compound & system & functional & remark & result \\
\hline
low-density a-InGaZnO$_4$ model with ρ = 4.75 g·cm⁻³ & Ga atom (bonded to 4 O; 2.08 Å from the defect) at an O vacancy (charge +2; the missing O was bonded to 2 In and 1 Ga; nearest metals Ga at 2.1 Å, In at 2.3 Å, In at 3.2 Å, In at 3.2 Å and Zn at 4.0 Å) & HSE06 on r²SCAN geometries & such values missed their lab check; a learned potential made the glass; includes a lasting rearrangement of the glass & ⁷¹Ga QCC (C_Q) 23.8 MHz \\
gallium zinc oxide (amorphous, 2 Ga per 1 Zn) & Ga atom (bonded to 5 O; 3.89 Å from the defect) at an O vacancy with one H 2.0 Å away (charge -1; as H on metal; the missing O was bonded to 2 Ga and 2 Zn; the metals nearest to the vacant site are Ga at 1.5 Å, Zn at 1.6 Å, Ga at 2.0 Å, Zn at 2.7 Å and Zn at 2.8 Å) & r2SCAN & such values missed their lab check; a learned potential made the glass; metals trap two of the electrons & ⁷¹Ga QCC (C_Q) 23.5 MHz; asymmetry η$_Q$ of the quadrupole coupling tensor 0.29 \\
gallium zinc oxide (amorphous, 5 Ga per 1 Zn) & Ga atom (bonded to 4 O at 1.81 to 1.91 Å), defect-free, melt-quenched sample 7 & LAK on r²SCAN geometries & such values missed their lab check; a learned potential made the glass & ⁷¹Ga QCC (C_Q) -23.0 MHz \\
Ga$_2$O$_3$ (amorphous) & Ga atom (bonded to 4 O; 3.93 Å from the defect) at an O vacancy holding one H (charge +1; as H on metal; the missing O was bonded to 3 Ga; nearest metals Ga at 1.6 Å, Ga at 2.8 Å, Ga at 3.0 Å, Ga at 3.1 Å and Ga at 3.3 Å) & LAK on r²SCAN geometries & such values missed their lab check; a learned potential made the glass & ⁷¹Ga QCC (C_Q) 15.4 MHz \\
indium gallium oxide (amorphous, 1 In per 5 Ga) & Ga atom (bonded to 4 O; 3.06 Å from the defect) at interstitial H (charge +1; as a hydroxyl; nearest metals Ga at 2.4 Å, Ga at 2.5 Å, Ga at 2.9 Å, In at 3.0 Å and Ga at 3.1 Å) & HSE06 on r²SCAN geometries & such values missed their lab check; a learned potential made the glass; includes a lasting rearrangement of the glass & ⁷¹Ga QCC (C_Q) -20.7 MHz \\
gallium zinc oxide (amorphous, 1 Ga per 1 Zn) & Ga atom (bonded to 4 O; 2.76 Å from the defect) at an O vacancy holding one H (charge +1; as H on metal; the missing O was bonded to 1 Ga and 3 Zn; nearest metals Ga at 1.9 Å, Zn at 2.1 Å, Zn at 2.7 Å, Ga at 2.8 Å and Zn at 3.1 Å) & r2SCAN & such values missed their lab check; a learned potential made the glass & ⁷¹Ga QCC (C_Q) 20.1 MHz; asymmetry η$_Q$ of the quadrupole coupling tensor 0.63 \\
indium gallium oxide (amorphous, 1 In per 1 Ga) & Ga atom (bonded to 4 O; 3.55 Å from the defect) at an O vacancy holding one H (charge +1; as H on metal; the missing O was bonded to 1 In and 2 Ga; nearest metals Ga at 1.9 Å, Ga at 1.9 Å, In at 2.4 Å, In at 3.4 Å and Ga at 3.5 Å) & r2SCAN & such values missed their lab check; a learned potential made the glass & ⁷¹Ga QCC (C_Q) -25.3 MHz; asymmetry η$_Q$ of the quadrupole coupling tensor 0.87 \\
amorphous In-Ga-Zn oxide (In:Ga:Zn = 1:4:1) & Ga atom (bonded to 4 O; 3.53 Å from the defect) at an O vacancy holding one H (charge -1; as H on metal; the missing O was bonded to 1 In and 2 Ga; nearest metals Ga at 1.8 Å, Ga at 2.0 Å, In at 2.5 Å, Zn at 3.3 Å and Ga at 3.4 Å) & LAK on r²SCAN geometries & such values missed their lab check; a learned potential made the glass; it may ionize in a larger cell; metals trap two of the electrons, and in HSE06 such forms are almost never as stable as charge +1 & ⁷¹Ga QCC (C_Q) -21.1 MHz \\
In-Ga-Zn oxide (amorphous, 1:2:1 metal atomic ratio) & Ga atom (bonded to 4 O; 3.15 Å from the defect) at interstitial H (charge +1; as a hydroxyl; nearest metals Ga at 2.3 Å, Ga at 2.6 Å, In at 2.7 Å, Ga at 2.8 Å and In at 3.0 Å) & LAK on r²SCAN geometries & such values missed their lab check; a learned potential made the glass; the sign means little, as η is near 1 & ⁷¹Ga QCC (C_Q) -17.2 MHz \\
In-Ga-Zn oxide (amorphous, 2:3:1 metal atomic ratio) & Ga atom (neighbours O at 1.89, 1.92, 1.96 and 2.01 Å; H at 1.67 Å; nearest metal In at 3.13 Å; 1.67 Å from the defect) at interstitial H (charge -1; as H on metal; nearest metals Ga at 1.7 Å, In at 1.9 Å, Ga at 2.8 Å, Ga at 3.0 Å and Ga at 3.0 Å) & LAK on r²SCAN geometries & such values missed their lab check; a learned potential made the glass; usually not the lowest form at this charge & ⁷¹Ga QCC (C_Q) -21.7 MHz; asymmetry η$_Q$ of the quadrupole coupling tensor 0.36 \\
amorphous In-Ga oxide (In:Ga = 1:2) & Ga atom (bonded to 5 O; 2.66 Å from the defect) at interstitial H (charge +1; as a hydroxyl; nearest metals Ga at 2.3 Å, Ga at 2.7 Å, In at 2.7 Å, Ga at 2.8 Å and Ga at 2.9 Å) & HSE06 on r²SCAN geometries & such values missed their lab check; a learned potential made the glass; includes a lasting rearrangement of the glass & ⁷¹Ga QCC (C_Q) 26.4 MHz \\
In-Ga-Zn oxide (amorphous, 1:3:2 metal atomic ratio) & Ga atom (bonded to 4 O; 3.12 Å from the defect) at an O vacancy holding two H (charge +2; as one H on metal and a hydroxyl; the missing O was bonded to 1 Ga and 3 Zn; nearest metals Zn at 1.8 Å, Zn at 1.9 Å, Ga at 2.2 Å, Zn at 2.9 Å and Ga at 3.3 Å) & LAK on r²SCAN geometries & such values missed their lab check; a learned potential made the glass & ⁷¹Ga QCC (C_Q) 11.2 MHz \\